DFT results

When a neutral Au vacancy (V_Au) in tetragonal Al4 Au1 La2 Pt3 [P-4m2, No. 115] (40-site supercell) is calculated with MVS, the mean density of states in a window of roughly ±0.4 eV centred on EF is 0.642 states/eV per atom.
We ran PBEsol+D3(BJ) on Hf substituting for Np in NpIr2 [Fd-3m] (1 in 8) and found that its mean density of states in a window of roughly ±0.4 eV centred on EF is 1.981 states/eV per atom, its spin polarization near the Fermi level is 58.58 %, its total spin magnetic moment of the cell is 22 μB and its largest on-site spin moment is 3.099 μB.